Computed values

r2SCAN+SOC predicts that Ba₃Cu₆Mg₂Zn (C2/m) (remark: doubtful: it includes the strain energy of another functional's geometry) has a formation energy referenced to the R-3m phases of BaMgCu₂ and BaZnCu₂ of 3.407 meV per atom.